First-principles data

WC run on BaSrAgB2S6 (Cm) (remark: doubtful: the cell and its end members may not have kept one structure) finished: mixing energy relative to Ba2AgB2S6 and Sr2AgB2S6 in the C2/m structure = 2.063 meV atom⁻¹